First-principles data

formula	space group	method	result
SmCo2Al8	Pbam	DFT-r2SCAN	formation energy -0.45 eV/atom
ScCu2Si3	C2/m	DFT-r2SCAN	calculated band gap 0.00 eV
LaCu2Al	R-3m	DFT-r2SCAN	unscreened plasma energy of free electrons 4.61 eV; least unscreened plasma energy over polarisations 3.59 eV; lowest plasmon 12.25 eV; plasmonic quality −ε1/ε2 at 633 nm 0.75; sunlight absorbed by an opaque piece 38 %; daylight through a 10 nm film 38 %
Ba3Pd2Ga9	Immm	DFT-r2SCAN	electrons per atom (filled shells, Ga 4p) 2.3; band centre from the Fermi level (filled shells, Ga 4p) -3.07 eV
KZnAsCl6	P312	r2SCAN+rVV10	formation energy -1.34 eV/atom
MgTaMn4	F-43m	DFT-r2SCAN	largest spin moment within a sphere 2.63 μB; best other order less best altermagnet -41 meV per magnetic atom
Y3BiRu4O14	R-3m	DFT-r2SCAN	field gradient Vzz (Y) -12.8 ×10²¹ V/m²; field gradient's asymmetry (Y) 0.06; field gradient Vzz (Bi) -10.7 ×10²¹ V/m²; field gradient's asymmetry (Bi) 0.55; quadrupole coupling size (Bi) 109 MHz; highest NQR line (Bi) 17.7 MHz
Rb3K3Se4S2	P-62m	r2SCAN+rVV10	electron mass (in the ab plane) 2.0 m_e; electron mass (along c) 0.16 m_e
La6Zn3Al	P21/m	DFT-r2SCAN	plasma frequency 1.69 eV; rms Fermi velocity 1.89 ×10⁵ m/s; resistivity times mean free path 35.6 ×10⁻¹⁶ Ω m²; lowest plasma frequency 1.53 eV; highest plasma frequency 1.86 eV; resistivity times mean free path along best axis 29.6 ×10⁻¹⁶ Ω m²
RbK2SbBr8	P-1	r2SCAN+rVV10	nearest neighbours (Sb–Br) 2.60 Å; nearest neighbours (Br–Br) 3.11 Å; nearest neighbours (K–Br) 3.15 Å; nearest neighbours (Rb–Br) 3.49 Å
Ni3AuAs8	R-3	DFT-r2SCAN	resistivity times mean free path along worst axis 23.7 ×10⁻¹⁶ Ω m²
SrMg3Ir2	P6/mmm	DFT-r2SCAN	width of hyperbolic range 0.00 eV; mean interband ε2 from 800 to 2500 nm 27